bilayer of GaSe-type GaInSe2 (Se-In-Ga-Se from the bottom) on SnSe2 in AbC BccB stacking, bottom-up stacking notation, uppercase anions, strained into a commensurate 1×1 cell
functional: optB86b-vdW
remark: not checked against measurements
calculated band gap: 0.61 eV

a shorted capacitor of wurtzite Zn0.67Mg0.33O (0001) between Rh-ended RhAl(001) electrodes, 8 cation planes thick, ordered alloy with zigzag chains of the rarer cation, CsCl-type RhAl strained to fit the film, abrupt single-domain model, planes counted from the interface that the polarization points away from
functional: r²SCAN+rVV10
remark: not checked against measurements; the electrode is strained by up to 5.8%
mean cation Bader charge in cation plane 7: 1.40 e
mean cation Bader charge in cation plane 8: 1.24 e

isolated Fe atom adsorbed at the B-type ledge of Ag(111) (triangular microfacet geometry)
functional: RPBE
energy at the step's foot relative to the terrace: -0.543 eV

an O vacancy with added H near the interface of HfO2 on Ge(001), 0.4 Å into the amorphous HfO2 from interface 1, the upper (001) face of Ge against HfO2
functional: r2SCAN meta-GGA
remark: one site in one model; includes a wider rearrangement of the stack; not checked against measurements
binding energy (positive if bound) relative to a free H atom (charge 0 before and after): 2.24 eV
binding energy (positive if bound) relative to a free H atom (Fermi level at the VBM of Ge): 3.39 eV